Computed values

NiCuAl2 in #123, +2% (001) biaxial strain, out-of-plane dimension fixed | DFT-PBEsol | average DOS within approximately ±0.2 eV of the Fermi level: 0.246 states/eV per atom | average vF: 8.944 10⁵ m/s | strain-induced change in total energy: 8.507 meV atom⁻¹
Mo2GaSi in P63/mmc | DFT-PBEsol | average DOS within approximately ±0.2 eV of the Fermi level: 0.613 states/eV per atom
Y3Co2Sn3 in #12 | DFT-r2SCAN | average DOS within approximately ±0.2 eV of the Fermi level: 0.594 states/eV per atom
IrCo4Ni3 in #12 | DFT-PBEsol | average DOS within approximately ±0.2 eV of the Fermi level: 1.177 states/eV per atom | spin polarisation in the vicinity of the Fermi level: -54.83 % | largest atomic spin magnetic moment: 1.742 μ_B